First-principles data

[LDA] MgHfO₃ (P4mm) (remark: doubtful): hole mass (harmonic mean over directions) = 1.661 m_e